Computed values

| compound | symmetry | method | mean intraband plasma frequency [eV] |
|---|---|---|---|
| La2AlGe2 | Amm2 | r2SCAN, from the Fermi surface | 2.29 |